crystal	space group	case	functional	result
monoclinic MgPbSn2Te4	#10	+1.5% (001) biaxial strain	PBEsol	atomic volume 30.9 Å³/atom
InGa3P3As	R3m	on the lattice of InGa3P3Sb	GW (G0W0 from r²SCAN)	calculated bandgap 0.83 eV